Calculated properties

Crystal	Symmetry	Case	Functional	Remark	Result
GaAl2	I4/mmm	(001) surface, 5.9 Å slab	PBE	doubtful	DOS within ~0.2 eV of EF 0.499 states/eV per atom
InAlP2	P-4m2	neutral indium monovacancy, -1% biaxial strain in the (001) plane, 32-atom supercell	PBEsol	-	avg. 1NN radial relaxation around the defect (+ outward, − inward) -0.318 Å; max. displacement of host atoms 0.368 Å